First-principles data

monoclinic PbCsBr3 (C2/m, #12)
functional: HSEsol
calculated least direct gap: 3.71 eV
density: 4.75 g/cm³
energy above competing phases: 22 meV/atom
experiment: PbCsBr3 (orthorhombic, Pnma): density 4.87 g/cm³ (300 K)

rhombohedral Sr2Rb2NF3 (R-3m, #166)
functional: r²SCAN+rVV10
density: 4.34 g/cm³
energy above competing phases: 24 meV/atom
cohesive energy: 4.14 eV/atom